Computed values

compound & symmetry & system & method & remark & result \\
\hline
ScIrAs & P-62m & S dopant on an As site (S(As)) (next to 6 Ir and 3 Sc), 11.1% S substitution & vdW-DF-cx & - & mean density of states in a window of roughly ±0.4 eV centred on EF 0.419 states/eV per atom \\
D022 VAl3 & I4/mmm & - & r2SCAN meta-GGA & - & mean density of states in a window of roughly ±0.4 eV centred on EF 0.201 states/eV per atom \\
Si3CGe2 & I-4m2 & neutral antisite Ge on the Si sublattice (Ge(Si)) (next to 2 C), 30 atoms/cell & GFN1-xTB (tight binding) & - & mean density of states in a window of roughly ±0.4 eV centred on EF 0.095 states/eV per atom \\
CsCl-type AgCd & - & - & DFT-LDA & - & mean density of states in a window of roughly ±0.4 eV centred on EF 0.282 states/eV per atom \\
Hf3Zr2N5 & R-3m & - & DFT (PBEsol) & - & mean density of states in a window of roughly ±0.4 eV centred on EF 0.311 states/eV per atom \\
Sn4Si4C5Ge3 & Pm & N substituting for C (next to 2 Si and 2 Sn), 1 in 10 & DFT-LDA & - & mean density of states in a window of roughly ±0.4 eV centred on EF 0.140 states/eV per atom \\
TiSi & Cmmm & Ge dopant on a Si site (Ge(Si)), 25% Ge-doped, under +1.2% (100) epitaxial strain & WC & - & mean density of states in a window of roughly ±0.4 eV centred on EF 0.600 states/eV per atom \\
ordered CdS0.5Se0.5 & P4/mmm & - & WC & doubtful & mean density of states in a window of roughly ±0.4 eV centred on EF 0.136 states/eV per atom \\
ordered SnSSe0.5Te0.5 & P3m1 & at a (0001) biaxial strain of +1%, indices referred to the ordered structure's axes & PBE+D2 & - & mean density of states in a window of roughly ±0.4 eV centred on EF 0.249 states/eV per atom \\
NbMoCo4 & F-43m & Ta substituting for Nb, 1 in 4 & WC & - & mean density of states in a window of roughly ±0.4 eV centred on EF 1.640 states/eV per atom \\
MnTiP2 & P-3m1 & Se substituting for P, 5.56% Se & DFT (PBE) & - & mean density of states in a window of roughly ±0.4 eV centred on EF 0.720 states/eV per atom; spin polarization near EF -13.81 %; total magnetic moment per cell 23.18 μ_B; largest atomic spin magnetic moment 2.337 μ_B \\
ordered Ta0.5Nb0.5Co3 & P-6m2 & neutral interstitial H atom (H(i)), 24 atoms/cell & r²SCAN+rVV10 & - & mean density of states in a window of roughly ±0.4 eV centred on EF 0.805 states/eV per atom \\